Calculated properties

Task: estimate the TASK result for AsCsMg [C2/m, #12].
Answer: electron effective mass 0.29 electron masses

Task: estimate the TM result for BaSn₂Te₃ [P3̄m1, #164].
Answer: electron effective mass 0.19 electron masses